Calculated properties

trigonal ordered CdBe₂S₁.₅Se₁.₅ (space group P3m1, trigonal)
functional: vdW-DF3-opt2
formation energy: -0.80 eV atom⁻¹